Simulation summary

Within EAM (force field), tetrataenite (NiFe) (+2% biaxial strain parallel to (001)) is found to have an E_strain of 3.485 meV atom⁻¹ and a mean in-plane normal stress in the tension-positive convention of 2.430 GPa.
AlCuAgNi (F-43m, cubic) was studied in r2SCAN+rVV10, where its N(E) within ~0.2 eV of E_F equals 0.422 states/eV per atom and its average Fermi velocity equals 8.185 10⁵ m/s.